{"compound": "orthorhombic Ag2 Al1 Bi1 Se4", "space_group": "Pmn21", "method": "r²SCAN+rVV10", "bulk over shear modulus": 4.02, "longitudinal sound speed [km/s]": 3.03, "transverse sound speed [km/s]": 1.31, "mean sound speed [km/s]": 1.48, "Debye temperature [K]": 147, "minimum lattice thermal conductivity [W/(m K)]": 0.35}
{"compound": "tetragonal Ca1 Cu2 Sr2", "space_group": "P4/mbm", "method": "r²SCAN", "remark": "metallic, and in good metals electrons carry most of the heat", "bulk over shear modulus": 1.91, "longitudinal sound speed [km/s]": 3.52, "transverse sound speed [km/s]": 1.95, "mean sound speed [km/s]": 2.17, "Debye temperature [K]": 208, "minimum lattice thermal conductivity [W/(m K)]": 0.43}
{"compound": "tetragonal Ba4 P4 Sn1", "space_group": "P42/nmc", "method": "r²SCAN+rVV10", "bulk over shear modulus": 2.15, "longitudinal sound speed [km/s]": 3.97, "transverse sound speed [km/s]": 2.13, "mean sound speed [km/s]": 2.37, "Debye temperature [K]": 221, "minimum lattice thermal conductivity [W/(m K)]": 0.45}
{"compound": "Y6P5S", "space_group": "C2/m", "method": "r²SCAN", "remark": "metallic, and in good metals electrons carry most of the heat", "bulk over shear modulus": 1.40, "longitudinal sound speed [km/s]": 6.39, "transverse sound speed [km/s]": 3.87, "mean sound speed [km/s]": 4.27, "Debye temperature [K]": 450, "minimum lattice thermal conductivity [W/(m K)]": 0.98}
{"compound": "cubic Al1 Ti1 Zr2", "space_group": "Fm-3m", "method": "r²SCAN", "remark": "metallic, and in good metals electrons carry most of the heat", "bulk over shear modulus": 2.52, "longitudinal sound speed [km/s]": 5.46, "transverse sound speed [km/s]": 2.79, "mean sound speed [km/s]": 3.12, "Debye temperature [K]": 342, "minimum lattice thermal conductivity [W/(m K)]": 0.83}
{"compound": "triclinic Cs1 Na3 O4 Ti1", "space_group": "P-1", "method": "r²SCAN", "bulk over shear modulus": 2.13, "longitudinal sound speed [km/s]": 4.71, "transverse sound speed [km/s]": 2.53, "mean sound speed [km/s]": 2.82, "Debye temperature [K]": 330, "minimum lattice thermal conductivity [W/(m K)]": 0.84}
{"compound": "Tl2PtBr2Cl2", "space_group": "Pmm2", "method": "r²SCAN+rVV10", "bulk over shear modulus": 2.08, "longitudinal sound speed [km/s]": 2.23, "transverse sound speed [km/s]": 1.21, "mean sound speed [km/s]": 1.35, "Debye temperature [K]": 127, "minimum lattice thermal conductivity [W/(m K)]": 0.26}
{"compound": "orthorhombic Ge3 Ir1 V12", "space_group": "Pmmm", "method": "r²SCAN", "remark": "metallic, and in good metals electrons carry most of the heat", "bulk over shear modulus": 2.27, "longitudinal sound speed [km/s]": 6.48, "transverse sound speed [km/s]": 3.41, "mean sound speed [km/s]": 3.81, "Debye temperature [K]": 479, "minimum lattice thermal conductivity [W/(m K)]": 1.3}
{"compound": "Sr2MgAu2", "space_group": "C2/m", "method": "r²SCAN", "remark": "metallic, and in good metals electrons carry most of the heat", "bulk over shear modulus": 2.55, "longitudinal sound speed [km/s]": 2.78, "transverse sound speed [km/s]": 1.41, "mean sound speed [km/s]": 1.58, "Debye temperature [K]": 155, "minimum lattice thermal conductivity [W/(m K)]": 0.34}
{"compound": "CuCdCr4Se8", "space_group": "F-43m", "method": "r²SCAN", "remark": "metallic, and in good metals electrons carry most of the heat", "bulk over shear modulus": 3.15, "longitudinal sound speed [km/s]": 4.33, "transverse sound speed [km/s]": 2.05, "mean sound speed [km/s]": 2.30, "Debye temperature [K]": 247, "minimum lattice thermal conductivity [W/(m K)]": 0.61}
{"compound": "hexagonal B1 Co4 Gd1", "space_group": "P6/mmm", "method": "r²SCAN", "remark": "metallic, and in good metals electrons carry most of the heat", "bulk over shear modulus": 2.17, "longitudinal sound speed [km/s]": 5.36, "transverse sound speed [km/s]": 2.86, "mean sound speed [km/s]": 3.20, "Debye temperature [K]": 411, "minimum lattice thermal conductivity [W/(m K)]": 1.1}
{"compound": "orthorhombic N3 Na1 Si2", "space_group": "Cmc21", "method": "r²SCAN", "bulk over shear modulus": 1.60, "longitudinal sound speed [km/s]": 10.7, "transverse sound speed [km/s]": 6.27, "mean sound speed [km/s]": 6.96, "Debye temperature [K]": 945, "minimum lattice thermal conductivity [W/(m K)]": 2.7}